[r²SCAN] m-HfO2, Zr-Cu pair (Zr_Hf–Cu_i), charge-state-specific ground-state geometry (remark: the supercell may bias an open shell's anisotropy; not checked against measurements): change in formation energy per unit tensile biaxial strain in the (001) plane for charge state +2 with the Fermi level at the valence band maximum = -128 meV/%, strain derivative of the defect formation energy under uniaxial tension along [100], charge state +2, Fermi level at the VBM = -36 meV/%